Simulation summary

DFT-r2SCAN gives SrAg(HF2)F4 in P-1 an avg. Bader charge (Ag) of 1.53 e, an avg. Bader charge (Sr) of 1.77 e, an avg. Bader charge (H) of 0.74 e and an avg. Bader charge (F) of -0.67 e.
DFT-r2SCAN predicts that Pd2TaAl in P4/mmm has an avg. Bader charge (Pd) of -1.42 e, an avg. Bader charge (Ta) of 0.96 e and an avg. Bader charge (Al) of 1.88 e.